At the r²SCAN+rVV10 level, AgSn2Bi (R-3m) shows a plasma frequency of 9.21 eV, a rms Fermi velocity of 13.7 ×10⁵ m/s, a resistivity times mean free path of 8.23 ×10⁻¹⁶ Ω m², a lowest plasma frequency of 8.26 eV, a highest plasma frequency of 9.64 eV and a resistivity times mean free path along best axis of 7.63 ×10⁻¹⁶ Ω m².